Calculated properties

optB88-vdW run on trigonal BiPd2Te3 in P-3m1, #164, P on the Te site, 1-in-18 replacement finished: density of states within about 0.4 eV of the Fermi level = 0.474 states/eV per atom
r2SCAN+rVV10 run on tetragonal CuPt6Hf in P4/mmm, #123 finished: density of states within about 0.4 eV of the Fermi level = 0.737 states/eV per atom
LDA run on hexagonal NiLaP in P63/mmc, #194, Se on the P site, 1-in-12 replacement finished: density of states within about 0.4 eV of the Fermi level = 0.617 states/eV per atom
r2SCAN+D3(BJ) run on orthorhombic ordered RuCl2.5I0.5 in Amm2, #38, neutral vacant Cl site (site 1 of 3), supercell of 32 atoms finished: density of states within about 0.4 eV of the Fermi level = 0.689 states/eV per atom
MS0 run on cubic NiCo7 in Fm-3m, #225 finished: density of states within about 0.4 eV of the Fermi level = 0.662 states/eV per atom, spin polarisation near the Fermi level = -54.52 %, largest spin moment on one atom = 1.774 μB
HSE run on monoclinic ordered W0.5Mo0.5O2 in C2/m, #12, Sb on the Mo site, 1-in-6 replacement finished: density of states within about 0.4 eV of the Fermi level = 0.140 states/eV per atom
HSE run on orthorhombic PdSi2P3 in Imm2, #44, C on the P site (next to 2 Pd and 2 Si), 1-in-15 replacement (remark: doubtful: the average over energy may be far from the value at the Fermi level itself, and can even change the other way) finished: density of states within about 0.4 eV of the Fermi level = 0.077 states/eV per atom
LDA run on cubic PbSnTi6 in F4132, #210 finished: density of states within about 0.4 eV of the Fermi level = 1.449 states/eV per atom
HSE12s+SOC run on orthorhombic In3Au4Sb in Pmm2, #25 finished: density of states within about 0.4 eV of the Fermi level = 0.294 states/eV per atom
GGA-PBEsol run on VCoSi in P-62m, neutral V-on-Co antisite, 27-atom cell finished: density of states within about 0.4 eV of the Fermi level = 0.987 states/eV per atom, largest spin moment on one atom = 0.000 μB, spin polarisation near the Fermi level = 0.23 %
GGA-PBEsol run on trigonal VZr6Sb2 in P31m, #157, neutral H in an interstitial position, supercell of 27 atoms finished: density of states within about 0.4 eV of the Fermi level = 0.839 states/eV per atom
HSE run on tetragonal Ga2CuPtSr in P4/nmm, #129, Zn on the Ga site (5-fold site), doped with 25% zinc finished: density of states within about 0.4 eV of the Fermi level = 0.376 states/eV per atom
GGA-PBEsol run on BaSbAs2 in C2/m, neutral C interstitial, 32-atom cell finished: density of states within about 0.4 eV of the Fermi level = 0.213 states/eV per atom
GGA-PBEsol run on cubic WN2 in Fm-3m, #225 finished: density of states within about 0.4 eV of the Fermi level = 0.674 states/eV per atom
v2-sregTM run on VW3Cr2B4 in C2 finished: density of states within about 0.4 eV of the Fermi level = 0.532 states/eV per atom
HSE run on tetragonal Ga9Hf2Sc in P4/mmm, #123, neutral Ga-on-Sc antisite, supercell of 48 atoms finished: density of states within about 0.4 eV of the Fermi level = 0.314 states/eV per atom